{"formula": "InAl3As4", "sg": "P-43m", "case": "interstitial Co, an ordered alloy", "xc": "r2SCAN with HSE06 band edges", "remark": "a lower state may be missing", "lowest charge state that is stable [e]": -1}
{"formula": "rhombohedral barium metatitanate", "sg": "R3m", "case": "Mo interstitial", "xc": "r2SCAN with HSE06 band edges", "remark": "a lower state may be missing; a further charge may be stable", "lowest charge state that is stable [e]": 0.00}
{"formula": "hexagonal molybdenum(IV) telluride", "case": "Bi atom occupying a Mo lattice site", "xc": "r2SCAN+rVV10 with HSE06 band edges", "remark": "a charge may not be stable; this method missed its lab check", "lowest charge state that is stable [e]": -2}
{"formula": "ferroelectric lithium metatantalate", "sg": "R3c", "case": "Re atom occupying a Ta lattice site", "xc": "r2SCAN with HSE06 band edges", "remark": "a charge may not be stable; a further charge may be stable", "lowest charge state that is stable [e]": -4}
{"formula": "InAlP2", "sg": "P-4m2", "case": "Ag on Al's site", "xc": "DD-RSH-CAM", "remark": "a further charge may be stable", "lowest charge state that is stable [e]": -2}
{"formula": "ordered GeSe₀.₇₅S₀.₂₅", "sg": "P1̄", "case": "Mg interstitial, ordered alloy", "xc": "DD-RSH-CAM", "remark": "a further charge may be stable; a lower state may be missing; the guest may have taken a host atom's site; this method missed its lab check", "lowest charge state that is stable [e]": 0.00}
{"formula": "MgZn7Se8", "sg": "F-43m", "case": "As on Mg's site, an ordered alloy", "xc": "DD-RSH-CAM", "lowest charge state that is stable [e]": -1}
{"formula": "luzonite-type Ga₀.₇₅Al₀.₂₅As", "case": "Ta interstitial, ordered alloy", "xc": "r2SCAN with HSE06 band edges", "remark": "a lower state may be missing; a charge may not be stable", "lowest charge state that is stable [e]": -1}